Calculations on Ag(AsF6)2 (P-1) with hybrid DFT (HSE06) yield a calculated electronic band gap of 3.0 eV.

Calculations on gamma-UO3 (I4_1/amd) with hybrid DFT (HSE06) yield a calculated electronic band gap of 3.8 eV. Measurements on UO3 (phase not stated) find a band gap of 2.3 eV.